Task: estimate the HSE06 result for B on Si's site with added H near the interface of nitrided SiO2 on 4H-SiC(11-20) (1.9 Å into the 4H-SiC from interface 1) (remark: one site in one model; this method missed its lab check).
Answer: isotropic C-13 hyperfine coupling of the atom with the most spin (charge state +1) 90.9 MHz